{"compound": "orthorhombic IrTi3", "space_group": "Immm", "system": "neutral vacant Ti site (site 1 of 2), 36-atom cell, Ti-rich", "method": "PBEsol", "formation energy E_f [eV]": 3.46}
{"compound": "La8As3NS3", "space_group": "R-3m", "method": "PBEsol", "formation enthalpy [eV atom⁻¹]": -1.66}
{"compound": "trigonal In4NP3", "space_group": "P3m1", "system": "(11-20)-oriented surface, 10.0 Å film", "method": "HISS", "IP [eV]": 5.81}
{"compound": "ilmenite-type ZnGeO3", "system": "substitutional Nb impurity at the Zn site, 1 in 8", "method": "vdW-DF2", "remark": "doubtful: it includes the strain energy of another functional's geometry", "energy of substitution [eV]": 0.35}
{"compound": "monoclinic CaBa3Te4", "space_group": "P2/c", "method": "PBEsol", "formation enthalpy [eV atom⁻¹]": -1.73}
{"compound": "Pb2HfRuO6", "space_group": "I4/m", "system": "(100) surface, 5.6 Å film", "method": "HSEsol", "remark": "doubtful: the run may have ended in a false, metastable or unconverged electronic or spin state", "IP [eV]": 5.59}
{"compound": "hexagonal GaCrMg14", "space_group": "P-6m2", "system": "neutral Ga self-interstitial, 32-atom cell", "method": "r2SCAN", "average DOS within approximately ±0.4 eV of the Fermi level [states/eV per atom]": 0.356, "spin polarization near the Fermi level [%]": -5.14, "largest local magnetic moment (spin contribution) [Bohr magnetons]": 4.030}
{"compound": "orthorhombic Mg2SiO4", "space_group": "Cmc2_1", "method": "HSE06", "lattice parameter a [angstrom]": 2.759, "lattice parameter b [angstrom]": 9.375, "unit-cell edge length c [angstrom]": 9.354}
{"compound": "tetragonal Co2RhNb", "space_group": "P4/mmm", "method": "HSE06", "average DOS within approximately ±0.4 eV of the Fermi level [states/eV per atom]": 0.420}
{"compound": "triclinic Cd3Pb3S5Se", "space_group": "P1", "system": "neutral Se self-interstitial, 24-atom cell, from the pure elements", "method": "LDA", "remark": "doubtful: it includes the strain energy of another functional's geometry", "formation energy E_f [eV]": 0.76}
{"compound": "orthorhombic Mo11W", "space_group": "Immm", "system": "neutral vacant Mo site (site 1 of 5), 24-atom cell", "method": "r2SCAN", "average DOS within approximately ±0.4 eV of the Fermi level [states/eV per atom]": 0.647}
{"compound": "tetragonal InZr2Mg", "space_group": "P4/mmm", "system": "substitutional Ga impurity at the In site, 1 in 8", "method": "HSE06", "energy of substitution [eV]": -0.16}